DFT results

## Hg-1223 (HgBa2Ca2Cu3O8), (001) biaxial strain, ε = +1%
PBE results
remark: doubtful: the average over energy may be far from the value at the Fermi level itself, and can even change the other way
average DOS within approximately ±0.4 eV of the Fermi level: 0.161 states/eV per atom

## cubic Li2NaPb in No. 225
PBEsol results
volumetric mass density: 4.820 g/cm3
nearest-neighbor distance averaged over all atoms: 3.011 Å
cell parameter a: 6.954 Å
⟨d_NN⟩ (Na site, 8-fold coordination): 3.011 Å

## zincblende mercury(II) selenide in No. 216, under biaxial strain of +2.4% in the (001) plane, other dimensions fixed
PBEsol results
lowest zone-centre optic mode frequency (negative when imaginary): 109.1 cm^-1

## orthorhombic W2Mo in No. 69, +1.5% strain applied along the [010] axis
r²SCAN results
cell parameter a: 3.157 Å
b-axis length: 4.543 Å
unit cell dimension c: 13.38 Å
volumetric mass density: 16.05 g/cm3
nearest-neighbor distance averaged over all atoms: 2.731 Å
minimum distance from W to its nearest neighbors: 2.731 Å

## tetragonal MnFeCo2Pt2Ni2 in No. 123
PBE results
cell parameter a: 3.776 Å
unit cell dimension c: 14.12 Å
volumetric mass density: 12.14 g/cm3
nearest-neighbor distance averaged over all atoms: 2.523 Å

## tetragonal Pb2ZrSnO6 in No. 123
PBE results
ΔH_f: -1.90 eV/atom

## tetragonal perovskite potassium metaniobate, -0.75% strain applied along the [110] axis
LDA results
remark: doubtful
electron band mass: 0.40 m₀

## AlPSe4 in I222
r²SCAN results
hole effective mass (harmonic mean over directions): 1.343 m₀